{"formula": "CuAu-ordered Ga2SbAs", "sg": "P-4m2", "case": "(113) surface", "xc": "r2SCAN+rVV10", "γ_surf [J m⁻²]": 0.78}
{"formula": "Ba3Nb2O8", "sg": "R-3", "case": "(01-12) surface", "xc": "r2SCAN meta-GGA", "γ_surf [J m⁻²]": 0.64}
{"formula": "CuRb2Br5", "sg": "I4mm, #107", "case": "(100) surface plane", "xc": "r2SCAN+rVV10", "γ_surf [J m⁻²]": 0.24}
{"formula": "Sr6YGa(BO3)6", "sg": "R-3", "case": "(11-20) surface", "xc": "r2SCAN meta-GGA", "γ_surf [J m⁻²]": 1.04}
{"formula": "α-AgSbS2", "sg": "C2/c, #15", "case": "(11-1) surface plane", "xc": "r2SCAN+rVV10", "γ_surf [J m⁻²]": 0.45}
{"formula": "CuGaTe2", "sg": "P-4m2", "case": "(001) surface", "xc": "r2SCAN meta-GGA", "remark": "may be polar", "γ_surf [J m⁻²]": 0.92}
{"formula": "MgCu2SiTe4", "sg": "I-42m, #121", "case": "(101) surface plane", "xc": "r2SCAN+rVV10", "γ_surf [J m⁻²]": 0.54}
{"formula": "ZnBeSi2P4", "sg": "I-42m, #121", "case": "(103) surface plane", "xc": "r2SCAN meta-GGA", "γ_surf [J m⁻²]": 1.19}
{"formula": "Os4BaSb12", "sg": "Im-3, #204", "case": "(310) surface plane", "xc": "r2SCAN meta-GGA", "γ_surf [J m⁻²]": 1.00}
{"formula": "AuSi", "sg": "Pnma, #62", "case": "(010) surface plane", "xc": "r2SCAN meta-GGA", "γ_surf [J m⁻²]": 0.62}
{"formula": "MgCu2SiSe4", "sg": "Pmn2_1, #31", "case": "(010) surface plane", "xc": "r2SCAN+rVV10", "γ_surf [J m⁻²]": 0.34}
{"formula": "scheelite-type ZrGeO4", "case": "(103) surface plane", "xc": "r2SCAN+rVV10", "γ_surf [J m⁻²]": 1.78}
{"formula": "H-LaBO3", "case": "(11-2) surface plane", "xc": "r2SCAN meta-GGA", "γ_surf [J m⁻²]": 0.81}
{"formula": "orthorhombic NbCaO3", "case": "(110) surface plane", "xc": "r2SCAN meta-GGA", "γ_surf [J m⁻²]": 1.37}
{"formula": "ZnInGeAs3", "sg": "C222", "case": "(201) surface", "xc": "r2SCAN meta-GGA", "γ_surf [J m⁻²]": 0.72}
{"formula": "MnPt2Se6", "sg": "C2/m", "case": "(001) surface", "xc": "r2SCAN meta-GGA", "γ_surf [J m⁻²]": 0.18}
{"formula": "Sc2CI2", "sg": "R-3m", "case": "(0001) surface", "xc": "r2SCAN+rVV10", "γ_surf [J m⁻²]": 0.15}
{"formula": "LaN2", "sg": "C2/c, #15", "case": "(111) surface plane", "xc": "r2SCAN meta-GGA", "γ_surf [J m⁻²]": 0.80}
{"formula": "LiNi3AlO5", "sg": "C2/m", "case": "(10-1) surface", "xc": "r2SCAN+U", "γ_surf [J m⁻²]": 1.17}
{"formula": "Sn6NiEr2", "sg": "Cmmm, #65", "case": "(041) surface plane, non-spin-polarized", "xc": "r2SCAN meta-GGA", "γ_surf [J m⁻²]": 0.88}
{"formula": "InPdY", "sg": "P-62m, #189", "case": "(30-32) surface plane", "xc": "r2SCAN meta-GGA", "γ_surf [J m⁻²]": 1.19}
{"formula": "C11b CuHf2", "case": "(110) surface plane", "xc": "r2SCAN meta-GGA", "γ_surf [J m⁻²]": 2.09}
{"formula": "Ga3CoZr4", "sg": "Pmm2, #25", "case": "(110) surface plane", "xc": "r2SCAN meta-GGA", "γ_surf [J m⁻²]": 1.72}
{"formula": "SrRhCd2", "sg": "Cmcm", "case": "(130) surface", "xc": "r2SCAN meta-GGA", "γ_surf [J m⁻²]": 0.79}
{"formula": "Al2Ti3O", "sg": "P4_132, #213", "case": "(100) surface plane", "xc": "r2SCAN meta-GGA", "γ_surf [J m⁻²]": 2.14}
{"formula": "Ba2CuO2I", "sg": "P21/m", "case": "(210) surface", "xc": "r2SCAN meta-GGA", "γ_surf [J m⁻²]": 0.35}
{"formula": "anticotunnite Na2S", "case": "(001) surface plane", "xc": "r2SCAN+rVV10", "γ_surf [J m⁻²]": 0.52}
{"formula": "PbB4O7", "sg": "Pmn2_1, #31", "case": "(011) surface plane", "xc": "r2SCAN meta-GGA", "γ_surf [J m⁻²]": 0.93}
{"formula": "SrTe3O8", "sg": "P4_2/m, #84", "case": "(120) surface plane", "xc": "r2SCAN meta-GGA", "remark": "may be polar", "γ_surf [J m⁻²]": 0.84}
{"formula": "Ti4InN3", "sg": "P6_3/mmc, #194", "case": "(10-11) surface plane", "xc": "r2SCAN meta-GGA", "γ_surf [J m⁻²]": 1.88}
{"formula": "WCdN2", "sg": "P6_3/mmc, #194", "case": "(10-14) surface plane", "xc": "r2SCAN meta-GGA", "γ_surf [J m⁻²]": 1.15}
{"formula": "Ti2ZrO", "sg": "Cmmm, #65", "case": "(001) surface plane", "xc": "r2SCAN meta-GGA", "γ_surf [J m⁻²]": 2.35}